1. Ga6Al2P3As5 (Pm): r2SCAN lattice parameter a 7.908 Å, lattice parameter b 3.953 Å, unit-cell edge length c 11.17 Å
2. Ru2GeSi (P21), (001) surface, 14.3 Å film: LDA (remark: doubtful: it includes the strain energy of another functional's geometry) E_surf 2.6 J/m^2